MoPd2 (space group Immm), (013) surface by DFT-r2SCAN => electron work function 4.76 eV
Li₃PS₄ (space group No. 121) by r2SCAN+rVV10 => total magnetic moment per atom 0.00 μB per atom
Mn₃Pd₅Sn₂ (space group No. 166) by DFT-r2SCAN => mean atomic volume 16.1 Å³ per atom
Li₂Mg₂Ag₅(1 0 9) surface (space group No. 139) by DFT-r2SCAN => electron work function 3.79 eV